First-principles data

Within a dielectric-dependent hybrid with spin–orbit coupling, K0.5Na0.5Ta0.75Nb0.25O3/AgTaO3, pseudomorphic on SrTiO3(001) is found to have a hole barrier from the first layer into the second of -0.739 eV, a theoretical first layer's gap of 3.71 eV and a theoretical second layer's gap of 3.28 eV.

In0.1875Al0.3125Ga0.5N/AlxGa1−xN (x = 0.0625), pseudomorphic on GaN(10−10) was studied in HSE06 with spin–orbit coupling (remark: this method failed a lab check: barrier for holes), where its hole barrier from the first layer into the second equals -0.0728 eV.

Within a dielectric-dependent hybrid with spin–orbit coupling, β-(InxGa1−x)2O3 (x = 0.125)/β-AlInxGa1−xO3 (x = 0.25), pseudomorphic on β-In0.25Ga1.75O3(010) (remark: this method failed a lab check: barrier for holes) is found to have a hole barrier from the first layer into the second of 0.0166 eV.

Within HSE06 with spin–orbit coupling, InP/Hg0.5Zn0.1875Mg0.3125S0.1875Se0.8125, pseudomorphic on InP(110) is found to have a hole barrier from the first layer into the second of 0.370 eV, a theoretical first layer's gap of 1.38 eV and a theoretical second layer's gap of 1.26 eV.